Simulation summary

[r2SCAN+rVV10] a Si dangling bond (backed by two N and one O) near the interface of Si2N2O on Si(001), 3.4 Å into the amorphous Si2N2O from interface 2, total charge 0, reaction: Si• + HF → Si-F + H (remark: one path at one site in one model; the released atom ends up bonded, not free; an end point may not be fully relaxed; the climb out of an intermediate well exceeds this barrier; more than one step, with one saddle converged; the reactants have a lower arrangement; not checked against measurements): E_a (forward) = 0.93 eV
[binary-encounter-Bethe (BEB) theory on Hartree-Fock orbitals with an ωB97M-V threshold] gaseous ZnCl(OH), name: chloro(hydroxo)zinc (remark: this method missed its lab check): maximum total ionisation cross section by electron impact = 7.43 Å²
[PBE0-D3(BJ)//ωB97X-D3(BJ)] gaseous AsCl2(NiPr2), name: dichloro(diisopropylamino)arsine (remark: not checked against measurements): ionisation energy (vertical) = 8.33 eV, electron affinity (adiabatic) = 1.32 eV, VDE (anion) = 3.41 eV
[r²SCAN] monoclinic hafnium oxide (space group P21/c), C–La defect pair (C(O)–La(Hf)), net charge +3, oxygen site of coordination number 3, defect symmetry C1: ⟨d(C–O)⟩ over 2 O neighbors of the defect C = 1.312 Å, total magnetic moment (spin contribution) = 0 μB
[r2SCAN-D4/SMD//B3LYP-D4] aqueous OH⁻ cleavage of the B-N bond of the B(NH2)2-NHB(NH2)2 cluster, a model of boron nitride, explicit solvation by 3 further H2O, 1 mol dm⁻³ etchant, by an associative mechanism (remark: this method missed its lab check; the change with temperature is unreliable): common logarithm of the transition-state theory (TST) rate per bond per second in 1 molar etchant at 80 °C = -2.5
[PBEsol on rescaled r2SCAN geometries] Ni2Al3 (space group P-3m1), free-standing 1 nm thick (11-20) film, 5 atomic layers, 300 K, current along [0001] (remark: not checked against measurements): Sharvin conductance per unit width with E_F shifted by -0.2 eV = 8.63 G₀/nm, Sharvin conductance per unit width with E_F shifted by -0.1 eV = 7.98 G₀/nm, Sharvin conductance per unit width with E_F shifted by +0.1 eV = 6.31 G₀/nm, Sharvin conductance per unit width with E_F shifted by +0.2 eV = 6.48 G₀/nm
[RPBE//rev-vdW-DF2] elementary step AlI3* → AlI2* + I* on IrAl(110) (Al/Ir termination) precovered with 4.9 I nm⁻², surface cell area 1.02 nm² (remark: any barrier to entering the layer is left out): E_TS − E(gas-phase reactant) = 1.60 eV
[r2SCAN+rVV10//rev-vdW-DF2] Ni(CH3N(CH3)CH2CHN(CH3)CH3)Cl2(ad) → NiCl2(ad) + CH3N(CH3)CH2CHN(CH3)CH3(ad) on NiAl(100) (Al-terminated) (remark: this method puts whole depositions too far uphill): energy of reaction with all species adsorbed separately = -0.33 eV
[r2SCAN molecular dynamics] molybdenum disulfide, knocked-on molybdenum atom, 2H, 6-fold S-coordinated PKA, 150 atoms, T = 0 K, r2SCAN+rVV10 lattice constants, PKA direction [-1 0.52 0.48 0.11] at 36° to a bond, impact parameter 0.9 Å on the Mo atom 3.0 Å ahead, one run, E_PKA = 32.6 eV: t(E_pot,max) = 124.4 fs, PKA displacement magnitude Δr at maximum E_pot = 2.81 Å, closest approach between any two molybdenum atoms in the cell = 1.76 Å, d_min(Mo–S) reached in the cell = 1.84 Å, closest approach between any two sulfur atoms in the cell = 1.77 Å
[r²SCAN] rhombohedral lanthanum aluminate (space group R-3c), Ge-on-Al substitution: Q_Bader(Ge), q = +1 = 2.57 e
[r²SCAN] amorphous In-Ga oxide (In:Ga = 1:5), O atom (bonded to 3 Ga; 2.59 Å from the defect) at interstitial H (charge -1; as H on metal; nearest metals Ga at 1.9 Å, In at 1.9 Å, Ga at 3.0 Å, Ga at 3.2 Å and Ga at 3.5 Å) (remark: such values missed their lab check; a learned potential made the glass; usually not the lowest form at this charge): ¹⁷O quadrupolar coupling constant C_Q = 5.61 MHz, asymmetry η_Q of the quadrupole coupling tensor = 0.12
[RPBE] diffusion of the pair of substitutional P and a vacancy on Cu sites in bulk θ-CuAl2 (remark: not checked against measurements; a path might leave an antisite behind): E_m = 0.95 eV